Relaxed structures from a DFT study of interstitial Li at the P core of the Lomer edge dislocation in GaP (F-43m)

They can include metastable forms and reference structures, such as a clean host or a free molecule. Learned potentials proposed many of the starting structures, and made any amorphous part.

The defect in the dipole's cell (Ga280LiP280, charge +1), relaxed in r2SCAN:
561
Lattice="19.1433 -19.3605 -1.9294 19.1434 19.3605 1.9258 0 0 15.4207" pbc="T T T"
Ga 19.174 -17.303 -0.002
P 17.37 -15.868 -0.002
P 21.185 -15.921 -0.002
Ga 19.658 -11.773 -0.002
Ga 23.493 -11.807 -0.002
Ga 15.912 -11.67 -0.001
Ga 12.157 -11.5 -0.001
P 25.491 -10.459 -0.003
P 21.593 -10.39 -0.002
P 14.083 -10.255 -0.001
P 17.822 -10.337 -0.002
P 10.227 -10.232 -0.001
Ga 8.295 -6.405 -0.001
Ga 12.121 -6.406 -0.001
Ga 15.872 -6.307 -0.001
Ga 19.59 -6.222 -0.002
Ga 23.447 -6.212 -0.003
Ga 27.378 -6.132 -0.003
Ga 31.325 -6.132 -0.003
P 10.208 -5.156 -0.001
P 6.458 -5.02 -0.001
P 13.957 -5.02 -0.001
P 17.657 -4.839 -0.002
P 21.467 -4.828 -0.002
P 25.353 -4.774 -0.003
P 33.348 -4.774 -0.003
P 29.352 -4.661 -0.003
Ga 8.996 -1.187 -0.001
Ga 11.417 -1.188 -0.001
Ga 5.325 -0.789 0
Ga 15.086 -0.789 -0.002
Ga 1.471 -0.714 0
Ga 18.939 -0.716 -0.002
Ga 22.82 -0.679 -0.005
Ga 35.877 -0.673 -0.004
Ga 26.777 -0.591 -0.002
Ga 31.934 -0.59 -0.006
P 18.789 -18.648 1.926
Ga 21.398 -14.554 1.926
Ga 17.588 -14.509 1.927
P 23.406 -13.203 1.925
P 19.544 -13.14 1.926
P 15.839 -12.996 1.926
Ga 14.072 -8.962 1.928
Ga 17.825 -8.996 1.926
Ga 21.597 -9 1.925
Ga 25.483 -9.029 1.925
Ga 10.211 -8.944 1.934
P 8.272 -7.697 1.928
P 12.147 -7.696 1.928
P 15.95 -7.623 1.926
P 19.69 -7.591 1.926
P 23.53 -7.615 1.925
P 27.417 -7.566 1.925
Ga 10.207 -3.877 1.927
Ga 6.577 -3.711 1.927
Ga 13.837 -3.712 1.927
Ga 17.462 -3.482 1.926
Ga 21.28 -3.455 1.925
Ga 25.217 -3.38 1.925
Ga 33.486 -3.379 1.925
Ga 29.356 -3.234 1.925
P 8.451 -2.425 1.927
P 11.963 -2.426 1.927
P 4.917 -2.126 1.928
P 15.495 -2.126 1.926
P 19.282 -2.064 1.926
P 23.141 -2.035 1.925
P 35.559 -2.034 1.924
P 27.151 -1.936 1.925
P 31.554 -1.933 1.925
Ga 7.859 1.832 1.927
Ga 12.553 1.832 1.927
Ga 3.887 2.012 1.928
Ga 16.525 2.011 1.926
Ga 20.379 2.053 1.926
Ga 24.129 2.069 1.926
Ga 34.54 2.115 1.924
Ga 27.713 2.543 1.925
Ga 31.045 2.508 1.925
P 10.206 2.984 1.927
P 5.989 3.33 1.927
P 14.424 3.329 1.927
P 18.371 3.439 1.926
P 22.188 3.489 1.926
P 25.723 3.739 1.925
P 32.948 3.766 1.925
P 29.417 4.095 1.925
Li 27.447 5.297 1.925
Ga 8.268 7.413 1.927
Ga 12.145 7.413 1.927
Ga 16.063 7.553 1.926
Ga 19.897 7.587 1.926
Ga 23.64 7.695 1.925
Ga 27.411 7.943 1.925
P 10.207 8.88 1.927
P 14.065 8.901 1.926
P 17.963 8.97 1.926
P 21.732 9.026 1.925
P 25.458 9.122 1.925
Ga 16.111 13.149 1.926
Ga 19.965 13.14 1.926
Ga 23.685 13.058 1.925
P 18.089 14.533 1.926
P 21.898 14.523 1.926
Ga 19.173 -17.302 3.854
P 17.367 -15.869 3.854
P 21.184 -15.921 3.853
Ga 19.658 -11.773 3.854
Ga 23.493 -11.807 3.853
Ga 15.912 -11.67 3.854
Ga 12.156 -11.5 3.863
P 25.491 -10.459 3.853
P 21.593 -10.39 3.853
P 14.083 -10.256 3.855
P 17.822 -10.337 3.853
P 10.217 -10.248 3.854
Ga 8.295 -6.406 3.857
Ga 12.122 -6.406 3.857
Ga 15.872 -6.307 3.854
Ga 19.591 -6.222 3.853
Ga 23.447 -6.212 3.853
Ga 27.378 -6.132 3.853
Ga 31.325 -6.132 3.853
P 10.208 -5.157 3.855
P 6.458 -5.02 3.855
P 13.957 -5.02 3.855
P 17.657 -4.839 3.853
P 21.467 -4.828 3.853
P 25.353 -4.774 3.853
P 33.348 -4.774 3.853
P 29.352 -4.661 3.853
Ga 8.996 -1.187 3.854
Ga 11.417 -1.187 3.855
Ga 5.325 -0.789 3.855
Ga 15.086 -0.789 3.854
Ga 1.471 -0.714 3.855
Ga 18.939 -0.716 3.854
Ga 22.82 -0.679 3.856
Ga 35.877 -0.673 3.852
Ga 26.776 -0.592 3.852
Ga 31.935 -0.591 3.855
P 7.425 0.516 3.855
P 12.987 0.516 3.854
P 3.519 0.666 3.855
P 16.893 0.667 3.854
P 20.766 0.712 3.854
P 24.652 0.778 3.86
P 34.049 0.784 3.852
P 28.232 1.282 3.859
P 30.473 1.278 3.864
Ga 10.206 4.449 3.854
Ga 6.151 4.713 3.855
Ga 14.261 4.712 3.854
Ga 18.155 4.805 3.854
Ga 21.961 4.847 3.858
Ga 25.616 5.09 3.901
Ga 33.051 5.088 3.855
Ga 29.383 5.372 3.884
P 8.247 5.968 3.854
P 12.166 5.968 3.854
P 16.15 6.157 3.854
P 20.01 6.219 3.854
P 23.703 6.373 3.856
P 27.415 6.596 3.875
P 31.3 6.582 3.855
Ga 10.207 10.323 3.854
Ga 14.074 10.332 3.854
Ga 17.959 10.361 3.854
Ga 21.731 10.368 3.854
Ga 25.485 10.411 3.86
P 16.028 11.745 3.854
P 23.605 11.743 3.855
P 12.141 11.794 3.854
P 19.866 11.771 3.853
Ga 18.276 15.907 3.854
Ga 22.094 15.88 3.854
P 20.274 17.297 3.853
P 18.789 -18.647 5.781
Ga 21.398 -14.554 5.781
Ga 17.587 -14.508 5.781
P 23.406 -13.203 5.78
P 19.544 -13.14 5.781
P 15.839 -12.995 5.782
Ga 10.21 -8.954 5.787
Ga 14.072 -8.963 5.784
Ga 17.825 -8.997 5.781
Ga 21.597 -9 5.781
Ga 25.483 -9.028 5.78
P 8.273 -7.702 5.782
P 12.144 -7.701 5.782
P 15.95 -7.623 5.782
P 19.69 -7.591 5.781
P 23.53 -7.615 5.78
P 27.417 -7.566 5.78
Ga 10.207 -3.877 5.783
Ga 6.577 -3.711 5.783
Ga 13.837 -3.712 5.782
Ga 17.462 -3.482 5.781
Ga 21.28 -3.455 5.781
Ga 25.219 -3.378 5.781
Ga 33.485 -3.378 5.781
Ga 29.355 -3.231 5.78
P 8.451 -2.425 5.782
P 11.963 -2.426 5.782
P 4.918 -2.126 5.783
P 15.496 -2.125 5.782
P 19.282 -2.064 5.781
P 23.141 -2.036 5.783
P 35.559 -2.033 5.78
P 27.15 -1.932 5.782
P 31.554 -1.933 5.783
Ga 7.859 1.832 5.782
Ga 12.552 1.832 5.782
Ga 3.887 2.013 5.783
Ga 16.524 2.012 5.781
Ga 20.38 2.056 5.782
Ga 24.159 2.111 5.787
Ga 34.534 2.116 5.78
Ga 27.701 2.564 5.785
Ga 31.008 2.57 5.786
P 10.206 2.984 5.782
P 5.989 3.33 5.782
P 14.423 3.329 5.782
P 18.37 3.439 5.782
P 22.187 3.49 5.784
P 25.755 3.757 5.798
P 32.947 3.769 5.782
P 29.349 4.112 5.79
Ga 8.268 7.413 5.782
Ga 12.145 7.413 5.782
Ga 16.063 7.553 5.782
Ga 19.897 7.588 5.782
Ga 23.64 7.696 5.79
Ga 27.414 7.889 5.825
P 10.207 8.88 5.782
P 14.065 8.901 5.782
P 17.963 8.97 5.782
P 21.732 9.027 5.782
P 25.472 9.105 5.78
Ga 16.111 13.149 5.782
Ga 19.965 13.14 5.782
Ga 23.684 13.058 5.783
P 18.089 14.533 5.781
P 21.898 14.523 5.782
Ga 19.173 -17.302 7.709
P 17.367 -15.869 7.708
P 21.185 -15.921 7.708
Ga 19.658 -11.773 7.708
Ga 23.493 -11.807 7.708
Ga 15.912 -11.669 7.709
Ga 12.151 -11.502 7.709
P 25.491 -10.459 7.708
P 21.593 -10.39 7.708
P 10.21 -10.254 7.71
P 14.08 -10.259 7.709
P 17.822 -10.337 7.709
Ga 8.295 -6.409 7.71
Ga 12.12 -6.408 7.709
Ga 15.872 -6.307 7.709
Ga 19.59 -6.222 7.708
Ga 23.447 -6.212 7.708
Ga 27.378 -6.131 7.708
Ga 31.325 -6.131 7.708
P 10.207 -5.158 7.71
P 6.459 -5.021 7.71
P 13.956 -5.021 7.709
P 17.658 -4.838 7.709
P 21.467 -4.829 7.709
P 25.353 -4.774 7.708
P 33.348 -4.774 7.708
P 29.351 -4.659 7.708
Ga 8.996 -1.186 7.709
Ga 11.417 -1.187 7.71
Ga 5.325 -0.788 7.71
Ga 15.087 -0.789 7.709
Ga 1.471 -0.713 7.71
Ga 18.94 -0.715 7.709
Ga 22.822 -0.674 7.709
Ga 35.876 -0.671 7.707
Ga 26.777 -0.582 7.709
Ga 31.928 -0.58 7.708
P 7.425 0.516 7.71
P 12.987 0.517 7.709
P 3.519 0.667 7.71
P 16.893 0.667 7.709
P 20.766 0.712 7.709
P 24.652 0.781 7.71
P 34.048 0.785 7.707
P 28.231 1.287 7.71
P 30.473 1.289 7.709
Ga 10.206 4.449 7.71
Ga 6.151 4.713 7.71
Ga 14.261 4.712 7.709
Ga 18.157 4.806 7.709
Ga 21.967 4.852 7.711
Ga 25.651 5.094 7.717
Ga 33.049 5.092 7.709
Ga 29.357 5.369 7.714
P 8.247 5.968 7.71
P 12.166 5.968 7.709
P 16.15 6.157 7.709
P 20.011 6.22 7.709
P 23.716 6.365 7.711
P 27.418 6.564 7.715
P 31.288 6.571 7.709
Ga 10.207 10.323 7.71
Ga 14.074 10.332 7.709
Ga 17.959 10.361 7.709
Ga 21.731 10.368 7.71
Ga 25.487 10.401 7.712
P 16.027 11.746 7.709
P 23.608 11.738 7.708
P 12.141 11.794 7.71
P 19.865 11.771 7.709
Ga 18.276 15.908 7.709
Ga 22.093 15.881 7.709
P 20.273 17.297 7.709
P 18.789 -18.648 9.636
Ga 21.398 -14.554 9.636
Ga 17.587 -14.508 9.636
P 23.406 -13.203 9.636
P 19.544 -13.14 9.636
P 15.839 -12.995 9.636
Ga 10.21 -8.954 9.632
Ga 14.072 -8.963 9.634
Ga 17.825 -8.997 9.636
Ga 21.598 -9 9.636
Ga 25.483 -9.028 9.635
P 8.273 -7.702 9.637
P 12.145 -7.701 9.636
P 15.95 -7.623 9.636
P 19.69 -7.591 9.636
P 23.53 -7.615 9.636
P 27.417 -7.566 9.635
Ga 10.207 -3.877 9.636
Ga 6.577 -3.711 9.636
Ga 13.837 -3.712 9.636
Ga 17.462 -3.482 9.636
Ga 21.28 -3.455 9.636
Ga 25.219 -3.377 9.635
Ga 33.483 -3.376 9.635
Ga 29.354 -3.228 9.635
P 8.451 -2.425 9.637
P 11.963 -2.426 9.637
P 4.917 -2.126 9.637
P 15.496 -2.126 9.636
P 19.282 -2.064 9.636
P 23.141 -2.035 9.636
P 35.559 -2.033 9.635
P 27.15 -1.931 9.635
P 31.553 -1.93 9.635
Ga 7.859 1.832 9.637
Ga 12.552 1.832 9.637
Ga 3.887 2.013 9.638
Ga 16.524 2.012 9.636
Ga 20.381 2.057 9.636
Ga 24.166 2.115 9.636
Ga 34.533 2.117 9.635
Ga 27.7 2.571 9.635
Ga 31.005 2.571 9.635
P 10.206 2.984 9.637
P 5.989 3.33 9.637
P 14.423 3.329 9.637
P 18.371 3.439 9.636
P 22.188 3.49 9.636
P 25.755 3.764 9.635
P 32.947 3.769 9.635
P 29.351 4.115 9.635
Ga 8.268 7.413 9.637
Ga 12.145 7.413 9.637
Ga 16.063 7.553 9.637
Ga 19.898 7.589 9.636
Ga 23.644 7.695 9.636
Ga 27.412 7.862 9.636
P 10.207 8.88 9.637
P 14.065 8.901 9.637
P 17.963 8.971 9.637
P 21.734 9.025 9.636
P 25.478 9.1 9.636
Ga 16.111 13.149 9.637
Ga 19.965 13.141 9.636
Ga 23.686 13.055 9.636
P 18.089 14.534 9.637
P 21.899 14.522 9.636
Ga 19.173 -17.303 11.563
P 17.367 -15.869 11.563
P 21.184 -15.921 11.563
Ga 19.658 -11.773 11.563
Ga 23.493 -11.807 11.563
Ga 15.912 -11.67 11.563
Ga 12.156 -11.5 11.556
P 25.491 -10.459 11.563
P 21.593 -10.39 11.563
P 14.083 -10.256 11.563
P 17.822 -10.337 11.564
P 10.216 -10.247 11.565
Ga 8.295 -6.406 11.562
Ga 12.122 -6.406 11.562
Ga 15.872 -6.307 11.564
Ga 19.591 -6.222 11.563
Ga 23.447 -6.212 11.563
Ga 27.378 -6.131 11.563
Ga 31.325 -6.131 11.563
P 10.208 -5.157 11.564
P 6.458 -5.02 11.564
P 13.957 -5.02 11.564
P 17.657 -4.839 11.564
P 21.467 -4.829 11.563
P 25.353 -4.773 11.563
P 33.348 -4.774 11.562
P 29.351 -4.659 11.562
Ga 8.996 -1.187 11.564
Ga 11.417 -1.187 11.565
Ga 5.325 -0.789 11.565
Ga 15.086 -0.789 11.564
Ga 1.471 -0.714 11.565
Ga 18.94 -0.715 11.564
Ga 22.823 -0.674 11.562
Ga 35.876 -0.671 11.562
Ga 26.777 -0.583 11.562
Ga 31.928 -0.58 11.562
P 7.425 0.516 11.565
P 12.987 0.517 11.564
P 3.519 0.666 11.566
P 16.892 0.667 11.563
P 20.766 0.712 11.563
P 24.652 0.781 11.562
P 34.048 0.785 11.562
P 28.231 1.287 11.561
P 30.473 1.289 11.562
Ga 10.206 4.449 11.565
Ga 6.151 4.713 11.565
Ga 14.261 4.712 11.564
Ga 18.156 4.806 11.564
Ga 21.966 4.852 11.561
Ga 25.651 5.094 11.554
Ga 33.049 5.092 11.56
Ga 29.357 5.369 11.556
P 8.247 5.968 11.565
P 12.166 5.968 11.565
P 16.15 6.157 11.564
P 20.011 6.22 11.563
P 23.716 6.364 11.561
P 27.418 6.564 11.556
P 31.288 6.571 11.561
Ga 10.207 10.323 11.565
Ga 14.074 10.332 11.564
Ga 17.959 10.361 11.564
Ga 21.731 10.368 11.562
Ga 25.487 10.401 11.559
P 16.028 11.745 11.565
P 23.608 11.738 11.563
P 12.141 11.794 11.565
P 19.865 11.771 11.564
Ga 18.275 15.908 11.564
Ga 22.093 15.881 11.563
P 20.273 17.297 11.563
Ga 27.414 7.889 13.445
P 18.789 -18.648 13.491
Ga 21.398 -14.554 13.491
Ga 17.588 -14.509 13.49
P 23.406 -13.203 13.491
P 19.544 -13.14 13.491
P 15.839 -12.996 13.492
Ga 14.072 -8.962 13.49
Ga 17.825 -8.996 13.491
Ga 21.597 -9 13.491
Ga 25.483 -9.028 13.491
Ga 10.211 -8.945 13.485
P 8.272 -7.697 13.492
P 12.147 -7.696 13.49
P 15.95 -7.623 13.492
P 19.69 -7.591 13.491
P 23.53 -7.615 13.49
P 27.417 -7.566 13.49
Ga 10.207 -3.877 13.492
Ga 6.577 -3.711 13.492
Ga 13.837 -3.712 13.492
Ga 17.462 -3.482 13.491
Ga 21.28 -3.455 13.491
Ga 25.219 -3.378 13.49
Ga 33.485 -3.378 13.489
Ga 29.355 -3.231 13.49
P 8.451 -2.425 13.492
P 11.963 -2.426 13.492
P 4.918 -2.126 13.493
P 15.495 -2.126 13.491
P 19.282 -2.064 13.491
P 23.141 -2.036 13.489
P 35.559 -2.034 13.489
P 27.15 -1.933 13.489
P 31.554 -1.933 13.488
Ga 7.859 1.832 13.492
Ga 12.552 1.832 13.492
Ga 3.887 2.012 13.493
Ga 16.524 2.012 13.491
Ga 20.38 2.056 13.49
Ga 24.159 2.111 13.486
Ga 34.534 2.116 13.489
Ga 27.701 2.564 13.485
Ga 31.008 2.571 13.485
P 10.206 2.984 13.492
P 5.989 3.33 13.492
P 14.423 3.329 13.492
P 18.37 3.439 13.491
P 22.186 3.49 13.489
P 25.755 3.757 13.473
P 32.947 3.769 13.488
P 29.349 4.112 13.48
Ga 8.268 7.413 13.492
Ga 12.145 7.413 13.492
Ga 16.063 7.553 13.492
Ga 19.897 7.588 13.49
Ga 23.64 7.696 13.481
P 10.207 8.88 13.492
P 14.065 8.901 13.492
P 17.963 8.97 13.492
P 21.732 9.027 13.49
P 25.472 9.105 13.491
Ga 16.11 13.149 13.492
Ga 19.965 13.141 13.491
Ga 23.684 13.058 13.488
P 18.089 14.533 13.492
P 21.898 14.523 13.491
P 7.425 0.516 15.42
P 12.987 0.516 15.42
P 3.519 0.666 15.421
P 16.893 0.666 15.419
P 20.766 0.711 15.418
P 24.652 0.778 15.412
P 34.049 0.784 15.417
P 28.232 1.283 15.412
P 30.473 1.279 15.407
Ga 10.206 4.449 15.42
Ga 6.151 4.713 15.42
Ga 14.261 4.712 15.419
Ga 18.155 4.805 15.418
Ga 21.961 4.847 15.415
Ga 25.616 5.09 15.37
Ga 33.051 5.087 15.414
Ga 29.383 5.372 15.387
P 8.247 5.968 15.42
P 12.166 5.968 15.42
P 16.15 6.157 15.419
P 20.01 6.219 15.419
P 23.703 6.373 15.415
P 27.415 6.596 15.396
P 31.3 6.582 15.416
Ga 10.207 10.323 15.42
Ga 14.074 10.332 15.42
Ga 17.959 10.361 15.419
Ga 21.731 10.368 15.417
Ga 25.485 10.411 15.412
P 16.028 11.745 15.42
P 23.604 11.743 15.416
P 12.141 11.794 15.42
P 19.866 11.771 15.419
Ga 18.276 15.908 15.419
Ga 22.094 15.88 15.419
P 20.273 17.297 15.419
